Calculated properties

PBE0-D3(BJ)//ωB97X-D3(BJ) gives the gas-phase ion-pair formation e⁻ + HfMe → Hf⁺ + CH3⁻ + e⁻ (remark: not checked against measurements; an atom's spin-orbit lowering may be too small) a thermochemical onset at 0 K of 9.61 eV.
binary-encounter-Bethe (BEB) theory on Hartree-Fock orbitals with an ωB97M-V threshold gives gaseous GeCl2(NHMe2) (name: dichloro(dimethylamine)germanium) (remark: not checked against measurements) a Maxwellian electron-impact ionization rate coefficient at Te = 2 eV of 5.1e-16 m³/s, a Maxwellian electron-impact ionization rate coefficient at Te = 3 eV of 3.9e-15 m³/s, a Maxwellian electron-impact ionization rate coefficient at Te = 5 eV of 2.5e-14 m³/s and a Maxwellian electron-impact ionization rate coefficient at Te = 10 eV of 1.2e-13 m³/s.